lone niobium atom on a free-standing one-layer 1T-PtSe2 membrane with one missing Se atom in the top face by HSE06+rVV10 on r²SCAN+rVV10 geometries (remark: not checked against measurements; from below, a trap on the path costs more to leave; assumes that the spin changes freely) -> barrier to pass through the sheet from where it lands (from above) 3.29 eV, barrier to pass through the sheet from where it lands (from below) 0.11 eV
bare Co(0001) slab, S atom (in F4S; bonded to 4 F) of reacted SF6 (split into F4S (on Co) and 2 × F (on Co)), adsorption density 1.19 nm⁻² by PBEsol ΔSCF on r²SCAN+rVV10 geometries (remark: its lab check passed, but had no case like this; other products may be lower) -> core-level S 2p3/2 binding energy (from the Fermi level, calibrated to one measured line) 167.99 eV
single Ru adatom on Cu(111) with Ag in a quarter of its top layer by transition-state theory on RPBE with r²SCAN+rVV10's prefactor (remark: not checked against measurements; the added element's arrangement is assumed) -> rate per path of hopping in the easiest direction (25 °C) 2700 s⁻¹, rate per path of hopping in the easiest direction (100 °C) 170000 s⁻¹, rate per path of hopping in the easiest direction (250 °C) 2e+07 s⁻¹, rate per path of hopping in the easiest direction (400 °C) 2.8e+08 s⁻¹
amorphous SiO2 with a surface OH density of 4.1 nm⁻², N atom (in C8H25N4Sn; bonded to 2 C and Sn; accepting an H bond from O) of reacted Sn(NMe2)4 (turned into C8H25N4Sn (with H from the slab, on O)), adsorption density 0.69 nm⁻² by PBEsol ΔSCF on r²SCAN+rVV10 geometries (remark: not checked against measurements; one small patch, and a learned potential made the glass; the surface is metastable, as it has a lower form; other products may be lower) -> core-level N 1s binding-energy shift (relative to N bonded to 2 C and Sn in gaseous Sn(NMe2)4) 0.94 eV
wurtzite AlN with Zn on 8.33% of the cation sites and Si on 8.33% of the cation sites, stress-free, one quasi-random Al40Zn4Si4N48 cell by r²SCAN+rVV10 -> volume per cation site 20.77 Å³, c/a ratio 1.609, mean internal parameter u 0.3806
gaseous Cu(NH2)2, name: diamidocopper by ωB97X-D3(BJ) -> Hirshfeld charge on the Cu atom 0.47 e, Hirshfeld charge on each amido ligand -0.24 e, Hirshfeld spin population on the Cu atom 0.42, Hirshfeld spin population on each amido ligand 0.29
Sn-doped Pbcn ZrO2 (25 cat.% Sn), zero pressure, one Zr24Sn8O64 SQS by r2SCAN (remark: not checked against measurements) -> shortest edge of the pseudocubic cell 4.946 Å, middle edge of the pseudocubic cell 5.224 Å, longest edge of the pseudocubic cell 5.716 Å
perovskite-phase NdAlO3, sp. gr. R-3c, zero applied stress, pseudo-cubic basis with c ≥ b ≥ a by r²SCAN+rVV10 (remark: not checked against measurements; functionals give different space groups; from finite fields, so perhaps 2-3% low) -> optical permittivity along a 4.24, optical permittivity along b 4.24, optical permittivity along c 4.24
Ti on Hf's site in a stack of monoclinic HfO2(010) between TiN(001) electrodes with 3.7 more O per nm², 3.2 Å from the electrode's outer plane at interface 1, in the monoclinic HfO2, at a site bonded to 6 O, 9.4×10¹³ per cm² by LAK (remark: one site in one model) -> number of Bader electrons that the electrode gains from the defect 0.04, Bader charge of the Ti atom 2.37 e
baddeleyite (ZrO2), vacancy-fluorine pair (V_O–F_O), charge 0, spin 1/2, on the O site with 4 Zr at a mean 2.21 Å and the O site with 3 Zr at a mean 2.09 Å, about C1 symmetry, nucleus: Zr with 6 O at 2.04 to 2.31 Å, 3.33 Å from the atom with the most spin by PBEsol on HSE06 geometries (remark: hardly checked against measurements for such a metal; the orbital term is left out, and may be large; the isotropic part lacks core polarization) -> axial ⁹¹Zr hyperfine coupling b (A∥ = a + 2b) 2.88 MHz
amorphous InGaZnO4, Ga atom (bonded to 4 O at 1.77 to 1.89 Å), defect-free, quenched sample 8 by r2SCAN (remark: such values missed their lab check; a learned potential made the glass) -> quadrupole coupling C_Q of ⁷¹Ga -27.6 MHz, field-gradient asymmetry η 0.09
gas-phase ion-pair formation e⁻ + Mg(NH2)(OiPr) → Mg(NH2)⁻ + OiPr⁺ (rearranged) + e⁻ by ωB97M-V//ωB97X-D3(BJ) (remark: not checked against measurements) -> thermochemical threshold energy at 0 K 8.68 eV
fcc-Rh(111)/Cl/fcc-Rh(111) with an interfacial Cl areal density of 12.4 nm⁻², order bottom → top, close-packed rows parallel, leads in twin relation by RPBE (remark: the same calculation in r2SCAN missed its lab check; an idealized interface; a small or negative work is unsure) -> work of separation (at the weakest cut) -0.04 J/m²
gas-phase dissociative ionization e⁻ + Ir(Me-amd)2 → Ir(Me-amd) + Me-amd⁺ (rearranged) + 2 e⁻, Me-amd: N,N'-dimethylacetamidinato by r²SCAN-D4//ωB97X-D3(BJ) (remark: not checked against measurements) -> thermochemical threshold energy at 0 K 13.28 eV
W(110) (clean surface), tetrakis(ethylmethylamido)hafnium adsorbed on a full inhibitor layer of bis(dimethylamino)dimethylsilane (bound by SiMe2(NMe2)2 → SiC4H12N* + C2H6N*; 1.3 per nm²), less one molecule per cell,, in-plane cell area 1.48 nm² by transition-state theory on rev-vdW-DF2//r²SCAN+rVV10 (remark: not checked against measurements; with estimated vibrations) -> Arrhenius activation energy of molecular desorption (250 °C) 1.83 eV, log10 of the rate constant of molecular desorption in s⁻¹ (150 °C) 2.3, log10 of the rate constant of molecular desorption in s⁻¹ (250 °C) 6.5, log10 of the rate constant of molecular desorption in s⁻¹ (350 °C) 9.3
hydroxylated α-Al2O3(0001) surface with 15.3 bridging OH groups per nm², band of the bend of OH bonded to two Al and Hf (the higher in wavenumber of 2 such; 2 modes per cell) at the reacting site after the step O-H* + HfCl4 → O-HfCl3* + HCl, 1.4 nm² per periodic cell by r²SCAN+rVV10 (remark: such values missed their lab check in r2SCAN+rVV10; the product may have lower forms) -> harmonic wavenumber of the band's lowest mode 1101 cm-1, harmonic wavenumber of the band's highest mode 1111 cm-1
SiHMe3 adsorbed on bare Ti(0001), coverage 0.84 per nm², intact by r²SCAN+rVV10 (remark: this method missed its lab check; the slab's magnetism is unchecked; the slab's magnetism is probably much exaggerated; at best metastable, as a reacted form is lower in r2SCAN+rVV10) -> adsorption energy (negative if bound) -0.76 eV
PbTiO3(001) thin-film capacitor (polar tetragonal P4mm phase) with TiN(001) electrodes at zero bias (short circuit), 16 cation planes thick, ending in TiO2 below and PbO above, rock-salt TiN strained to fit the film, abrupt single-domain model, polarized toward the top interface by RPBE on r²SCAN+rVV10 geometries (remark: the same calculation in HSE06 missed its lab check; the electrode is strained by up to 8.1%; sensitive to the k-mesh; carriers spilled into the film in r2SCAN+rVV10, so barriers and fields reflect a pinned band edge, not the interface) -> electron barrier (interface that the polarization points away from) -0.05 eV, electron barrier (interface that the polarization points toward) -0.23 eV, hole barrier (interface that the polarization points away from) 1.81 eV, hole barrier (interface that the polarization points toward) 1.99 eV
the gas-phase reaction NbH5 → NbH4 + H by a collision-limit estimate on ωB97M(2)//PBE0-D3(BJ) (remark: not checked against measurements) -> log10 of an upper bound on the high-pressure rate constant in s⁻¹ (200 °C) -9.8, log10 of an upper bound on the high-pressure rate constant in s⁻¹ (300 °C) -5.3, log10 of an upper bound on the high-pressure rate constant in s⁻¹ (400 °C) -2.2
CH2CHCH2 + O → CH2CHCH + OH reaction with all species adsorbed on Ir(111) by r²SCAN+rVV10//rev-vdW-DF2 (remark: not checked against measurements) -> reaction energy (each species adsorbed separately) 0.11 eV
clean Si0.75Ge0.25(001)-2×1, band of the Si-Si stretch of SiH bonded to two Cl and Si (mixed with the motion of the slab's own bonds; symmetric Si-Cl stretch of Cl bonded to Si; one mode per cell) at the reacting site after the step SiH2Cl2(g) → SiHCl2* + H* (at the two atoms of one dimer (bare Si and bare Si)), 2.4 nm² per periodic cell by PBEsol (remark: the product may have lower forms) -> mean length of the stretching bonds 2.328 Å
reaction MoCp(CO)* → Mo(CO)* + (Cp)* on Mo(110) by harmonic transition-state theory on optB88-vdW//rev-vdW-DF2 (remark: the same calculation in rev-vdW-DF2 missed its lab check on barriers) -> log10 of the backward rate constant in s⁻¹ (300 °C, per site at unit coverages) 6.7
amorphous Si4O5N2, reaction Si-N + H2O → Si-OH + H-N of one molecule with one Si-N bond, at one 1.76 Å bond picked as typical, with the attacked Si bonded to 3 O and 1 N, and the leaving N to 3 Si at angles of 111° and 119° to the bond by PBE0-D3(BJ) on r²SCAN+rVV10 geometries (remark: the same calculation in r2SCAN+rVV10 missed its lab check on reaction energies; a learned potential made the glass) -> reaction energy (from the free gas and the empty glass, negative if favourable) 0.46 eV
Bi2Pd5 (C2/m, monoclinic), r2SCAN-relaxed structure, b < c < a by r²SCAN+SOC -> product ρλ of resistivity and mean free path (constant mean free path, from the conductivity's mean over directions) 20.8 ×10⁻¹⁶ Ω m²
bare Ru(0001) slab, Ti atom (in Cl2Ti; bonded to 2 Cl, and to 4 Ru of the surface) of the adsorbed product of the step TiCl3* → TiCl2* + Cl* (earlier: TiCl4 dissociates at its bond to Cl), adsorption density 0.99 nm⁻² by PBEsol ΔSCF on r²SCAN+rVV10 geometries (remark: not checked against measurements; the product may have lower forms; less sure for a transition metal in a compound) -> core-level Ti 2p3/2 binding-energy shift (relative to Ti bonded to 4 Cl in gaseous TiCl4, after adding the adsorbate-free surface's work function) -5.15 eV
gaseous MoCl2(NCMe)2, name: bis(acetonitrile)dichloromolybdenum by ωB97M-V//ωB97X-D3(BJ) -> ground-state spin multiplicity 5
ZB InP, antimony-for-indium substitution, charge 0, atom: Sb with 4 P at 2.65 to 2.70 Å, part of the defect by HSE06 ΔSCF on r²SCAN geometries (remark: such values missed their lab check, which had only other elements; one k-point can split like atoms by about 0.3 eV) -> core-level Sb 3d binding-energy shift (relative to Sb on In's site at charge +2) -1.76 eV
β-phase ZrF4(100), reaction Zr* + F* + Sn(acac)2(g) → Zr(acac)* + SnF(acac)(g) at a top Zr atom (originally bonded to 6 F), 1.54 nm² slab cell by RPBE//r²SCAN+rVV10 (remark: not checked against measurements) -> reaction energy of the ligand's uptake -0.54 eV
Si on Mo's site in free-standing monolayer 2H-MoS2 by r²SCAN+rVV10 (remark: a lower bound, as the guest's own compounds aren't counted; not checked against measurements) -> formation energy when neutral (Mo-rich, with Si from diamond-structure Si) 4.18 eV, formation energy when neutral (S-rich, with Si from diamond-structure Si) 1.41 eV
gas-phase dissociative ionization e⁻ + Bi(NMe2) → Bi⁺ + NMe2 + 2 e⁻ by r²SCAN-D4//ωB97X-D3(BJ) (remark: not checked against measurements; a ground state's spin is unsure; an atom's spin-orbit lowering may be too small) -> thermochemical threshold energy at 0 K 8.92 eV
gas-phase reaction SnH2Cl2 → SnH2Cl + Cl by a collision-limit estimate on CCSD(T)//PBE0-D3(BJ) (remark: not checked against measurements) -> log10 of an upper bound on the high-pressure rate constant in s⁻¹ (200 °C) -24.5, log10 of an upper bound on the high-pressure rate constant in s⁻¹ (300 °C) -17.3, log10 of an upper bound on the high-pressure rate constant in s⁻¹ (400 °C) -12.2
gas-phase dissociative ionization e⁻ + Hf(MeCp)(NMe2)2 → Hf(NMe2)2⁺ + MeCp + 2 e⁻ by PBE0-D3(BJ)//ωB97X-D3(BJ) (remark: not checked against measurements) -> thermochemical threshold energy at 0 K 9.79 eV